Simulation summary

When a Zn atom (bonded to 4 O; 3.58 Å from the defect) at interstitial H (charge -1; as a hydroxyl; nearest metals Zn at 2.5 Å, In at 2.6 Å, In at 2.7 Å, Zn at 2.8 Å and In at 2.8 Å) in amorphous In-Zn oxide (In:Zn = 1:1) is calculated with r2SCAN (remark: such values missed their lab check; a learned potential made the glass; it may ionize in a larger cell; metals trap two of the electrons, and in HSE06 such forms are almost never as stable as charge +1; includes a lasting rearrangement of the glass), the ⁶⁷Zn quadrupolar coupling constant C_Q is 26.0 MHz and the asymmetry parameter of the nuclear quadrupole interaction is 0.82.

We ran r2SCAN ΔSCF on r2SCAN+rVV10 geometries on a surface O atom (bonded to H and Si, and to In of the adsorbate; donating an H bond to O; 0.2 Å below the adsorbate-free surface's top heavy atom) beside intact adsorbed InMe3 on α-cristobalite SiO2(101) with 4.9 single silanols per nm² (coverage 0.61 per nm²) (remark: its lab check passed, but had no case like this) and found that its BE(O 1s) relative to E_vac of the surface prior to adsorption (single-line experimental calibration) is 538.77 eV, its O 1s chemical shift referenced to the substrate's own O 1s line is 0.80 eV, its O 1s initial-state shift vs. the substrate line is 0.64 eV and its O 1s final-state shift vs. the substrate line is 0.16 eV.

When the gas-phase electron-impact dissociative ionization e + SiH3(NH2) → SiH3⁺ + NH2 + 2e is calculated with r2SCAN-D4//ωB97X-D3(BJ) (remark: not checked against measurements), the thermochemical reaction threshold ΔE(0 K) is 12.39 eV.

We ran ωB97M-V//ωB97X-D3(BJ) on Cl-atom loss on electron ionization of gaseous WCl(OH) (products: W(OH)⁺ + Cl + 2 e⁻) (remark: not checked against measurements; a ground state's spin is unsure) and found that its thermochemical reaction threshold ΔE(0 K) is 12.42 eV.

We ran r2SCAN on planar layered-hexagonal ZnO, constrained flat (pinned to the wurtzite polymorph's (0001) surface mesh, biaxial in-plane strain of -3%) (remark: not checked against measurements) and found that its a lattice parameter is 3.138 Å and its lattice parameter c is 5.165 Å.

When the reaction Si-C + H2O → Si-OH + H-C of one molecule with one Si-C bond in amorphous organosilica (SiCOH) with a quarter of its siloxane linkages replaced by Si-CH2-Si (represented by Si32C16O48H32) (lowest located in a site search for this bond type) is calculated with PBE0-D3(BJ) on r2SCAN+rVV10 geometries (remark: the same calculation in r2SCAN+rVV10 missed its lab check on reaction energies; the glass is a bond-switching model), the ΔE_rxn (vs. free molecule + empty glass, negative = favourable) is -1.15 eV.

When the reaction BH3(g) + e⁻ → BH2(g) + H⁻(g) is calculated with B2GP-PLYP-D3(BJ)//ωB97X-D3(BJ) (remark: not checked against measurements), the thermochemical reaction threshold ΔE(0 K) is 3.90 eV.

We ran PW6B95-D3(BJ)//ωB97X-D3(BJ) on the product complex that precedes separation into CH3OH and Si(OSiH3)3(SCH2CH3) in the vapor-phase CH3CH2SH + Si(OCH3)(OSiH3)3 reaction (singlet; second reactant: a molecular model of a methoxy group; surface modeled: silica) (remark: not checked against measurements) and found that its ΔH(298 K) relative to separated reactants is 22.2 kJ mol⁻¹.

When bis(cyclopentadienyl)dihydridomolybdenum adsorbed on H-passivated Si(100)-2×1 with each dimer atom bonded to one H (cell footprint 1.18 nm², gas pressure set to 10 Pa) is calculated with transition-state theory on r2SCAN+rVV10 (remark: not checked against measurements), the log10 of the equilibrium fractional coverage by the intact molecule at 250 °C, ignoring reactions is -9.1.

When a substitutional platinum impurity at the silicon site (Pt(Si)) in 4H-SiC (No. 186) (4H polytype, hexagonal silicon site, q = -1, 3 unpaired spins, without phonon-carrier scattering, orientation-averaged) is calculated with r2SCAN + T-matrix and Boltzmann transport (remark: this method missed its lab check on dopants that give free carriers; the defect's scattering is probably a little low; leaves out scattering by the defect's spin or reorientation; rough, as it's largely extrapolated to long waves), the phononic thermal conductivity at 300 K with 1 × 10²¹ defects per cubic centimetre is 36.0 W/(m·K).

When the gas-phase reaction SiCl3(Me-amd) → SiCl2(Me-amd) + Cl (Me-amd: N,N'-dimethylacetamidinato) is calculated with a collision-limit estimate on r2SCAN-D4//PBE0-D3(BJ) (remark: not checked against measurements), the log10 of the upper limit to the high-pressure-limit rate constant (s⁻¹) at 200 °C is -30.2, the log10 of the upper limit to the high-pressure-limit rate constant (s⁻¹) at 300 °C is -21.8 and the log10 of the upper limit to the high-pressure-limit rate constant (s⁻¹) at 400 °C is -16.0.

We ran HSE06 on r2SCAN geometries on an O atom (bonded to 1 In and 2 Ga; to 2 In and 1 Ga without the defect; 3.92 Å from the defect) at an O vacancy holding one H (charge -1; as H on metal; the missing O was bonded to 3 Ga; nearest metals Ga at 2.1 Å, Ga at 2.2 Å, Ga at 2.3 Å, Ga at 3.1 Å and Ga at 3.7 Å) in amorphous In-Ga oxide (In:Ga = 1:5) (remark: such values missed their lab check; a learned potential made the glass; metals trap two of the electrons, and in HSE06 such forms are almost never as stable as charge +1; includes a lasting rearrangement of the glass) and found that its ¹⁷O quadrupole coupling C_Q (eQV_zz/h) is 5.65 MHz.

We ran ωB97M-V/SMD//B3LYP-D4 on the aqueous oxidation of the Si-Si bond of SiH2(OH)-SiH2OH (a cluster model of silicon) by HO2⁻ (3 further explicit waters, etchant at 1 mol/L, multistep oxidation) (remark: this method missed its lab check) and found that its gas-phase electronic contribution to the activation free energy at 25 °C is 58.0 kJ mol⁻¹, its continuum solvation contribution to the Gibbs energy of activation at 25 °C is -28.8 kJ mol⁻¹, its zero-point vibrational energy (ZPVE) contribution to the Gibbs energy of activation at 25 °C is -2.4 kJ mol⁻¹, its finite-temperature enthalpy correction to the Gibbs free energy barrier (without ZPVE) at 25 °C is -2.1 kJ mol⁻¹ and its entropic contribution (−TΔS‡) to the Gibbs free energy of activation at 25 °C is 7.5 kJ mol⁻¹.

We ran rev-vdW-DF2//r2SCAN+rVV10 on the reaction Ta(NtBu)(NMe2)3 → Ta(NtBu)(NMe2)2* + NMe2* (Ta(NtBu)(NMe2)3 = (tert-butylimido)tris(dimethylamido)tantalum) at a full inhibitor layer of aniline (bound by aniline → C6H6N* + ½ H2; 2.0 per nm²), less one molecule per cell, on W(110) (clean surface) (slab cell with a surface area of 1.48 nm²) (remark: not checked against measurements; an unconfirmed saddle) and found that its saddle-point energy relative to the isolated reactants is -1.81 eV, its activation barrier relative to the adsorbed state is 0.18 eV and its ΔE_TS = E_TS(with inhibitor) − E_TS(without inhibitor), best site on each surface is 1.91 eV.

When the reaction O-H* + Ru(EtCp)2 → O-Ru(EtCp)* + EtCpH (Ru(EtCp)2 = bis(ethylcyclopentadienyl)ruthenium) at a full inhibitor layer of butylphosphonic acid (bound by BuPO3H2 + OH* → PC4H10O3* + H2O; 5.4 per nm²), less one molecule per cell, on amorphous Al2O3 surface bearing 7.2 OH groups per nm² (cell footprint 1.11 nm², gas pressure set to 10 Pa) is calculated with transition-state theory on r2SCAN+rVV10 (remark: not checked against measurements; a structure isn't fully relaxed; from a constrained structure, not a true saddle; one patch of a glass that a learned potential made; the reference layer relaxed to a lower form; the slab has a lower form; with estimated vibrations), the log10 of the first-order pre-exponential factor for reaction of the adsorbed species in s⁻¹ at 250 °C is 11.9 and the log10 of the first-order rate constant for reaction of the adsorbed species, in s⁻¹, at 250 °C is -46.6.

When WF6 adsorbed on monolayer WS2 (freestanding) (not dissociated, surface concentration 0.72E14 cm-2) is calculated with r2SCAN+rVV10 (remark: not checked against measurements), the adsorption energy (negative if bound) is -0.29 eV.